Calculated properties

GGA-PBEsol predicts that rock-salt HfN [Fm-3m] (remark: without LO-TO splitting) has a highest optical phonon frequency at Γ of 511 cm^-1.
GGA-PBE gives Zr5CuPb3 [P63/mcm, #193] (under an applied pressure of 2 GPa) (remark: without LO-TO splitting) a highest optical phonon frequency at Γ of 230 cm^-1.
GFN1-xTB (tight binding) predicts that Si3C [P-4m2, #115] (+2.4% (001) biaxial strain) (remark: without LO-TO splitting) has a highest optical phonon frequency at Γ of 515 cm^-1.
PET-OMat-S (machine-learned potential) predicts that MgCd [Fd-3m, #227] (constrained to the LiCd lattice) (remark: without LO-TO splitting) has a highest optical phonon frequency at Γ of 259 cm^-1.
DFT-LDA predicts that PbSnSSe [Pmm2] (-2.25% biaxial strain in the (001) plane, other dimensions held) (remark: without LO-TO splitting) has a highest optical phonon frequency at Γ of 151 cm^-1.
GFN1-xTB (tight binding) gives CoNiSi4 [P4/mmm, #123] (+1% (001) biaxial strain) (remark: without LO-TO splitting) a highest optical phonon frequency at Γ of 348 cm^-1.
SevenNet-l3i5 (machine-learned potential) gives ZnHgAsBr [P3m1] (remark: without LO-TO splitting) a highest optical phonon frequency at Γ of 217 cm^-1.
GGA-PBEsol gives CdZnSi2O6 [R3, #146] (remark: without LO-TO splitting) a highest optical phonon frequency at Γ of 767 cm^-1.